r²SCAN gives AgIn2Ga5 in No. 11 a number of electrons in occupied 4s states per Ga atom of 1.2, an occupied Ga 4s band center relative to the Fermi level of -5.85 eV, a number of electrons in occupied 4p states per Ga atom of 2.0 and an occupied Ga 4p band center relative to the Fermi level of -3.92 eV. r²SCAN gives Y3Mg3Ir2Cu in No. 189 a number of electrons in occupied 4d states per Y atom of 2.2, an occupied Y 4d band center relative to the Fermi level of -2.39 eV, a number of electrons in occupied 5d states per Ir atom of 8.4, an occupied Ir 5d band center relative to the Fermi level of -2.45 eV, a number of electrons in occupied 3d states per Cu atom of 9.8 and an occupied Cu 3d band center relative to the Fermi level of -3.33 eV. r²SCAN predicts that SrCaAu2As2 in No. 164 has a number of electrons in occupied 5d states per Au atom of 9.7, an occupied Au 5d band center relative to the Fermi level of -5.48 eV, a number of electrons in occupied 4s states per As atom of 1.8, an occupied As 4s band center relative to the Fermi level of -11.72 eV, a number of electrons in occupied 4p states per As atom of 4.5 and an occupied As 4p band center relative to the Fermi level of -3.54 eV. r2SCAN+rVV10 gives Cs2CoFeSe4 in No. 70 a number of electrons in occupied 5p states per Cs atom of 6.0, a band center ε_5p − E_VBM of occupied Cs states of -8.53 eV, a number of electrons in occupied 3d states per Co atom of 7.4, a band center ε_3d − E_VBM of occupied Co states of -3.27 eV, a number of electrons in occupied 3d states per Fe atom of 6.3 and a band center ε_3d − E_VBM of occupied Fe states of -3.87 eV. r²SCAN predicts that Y2IrSn2 in No. 12 has a number of electrons in occupied 4d states per Y atom of 2.0, an occupied Y 4d band center relative to the Fermi level of -2.23 eV, a number of electrons in occupied 5d states per Ir atom of 8.1, an occupied Ir 5d band center relative to the Fermi level of -2.57 eV, a number of electrons in occupied 5s states per Sn atom of 1.3 and an occupied Sn 5s band center relative to the Fermi level of -7.89 eV. r²SCAN gives Sr2RhGe2 in No. 12 a number of electrons in occupied 4d states per Rh atom of 8.5, an occupied Rh 4d band center relative to the Fermi level of -2.52 eV, a number of electrons in occupied 4s states per Ge atom of 1.6, an occupied Ge 4s band center relative to the Fermi level of -8.38 eV, a number of electrons in occupied 4p states per Ge atom of 3.4 and an occupied Ge 4p band center relative to the Fermi level of -2.19 eV. r2SCAN+rVV10 gives Zr3Sn2Se8 in C2/m a number of electrons in occupied 4d states per Zr atom of 2.7, a number of electrons in occupied 5s states per Sn atom of 1.9, a band center ε_5s − E_VBM of occupied Sn states of -5.77 eV, a number of electrons in occupied 5p states per Sn atom of 1.6, a number of electrons in occupied 4p states per Se atom of 4.6 and a band center ε_4p − E_VBM of occupied Se states of -2.74 eV. r²SCAN predicts that SrZn4 in No. 139 has a number of electrons in occupied 3d states per Zn atom of 10 and an occupied Zn 3d band center relative to the Fermi level of -7.36 eV.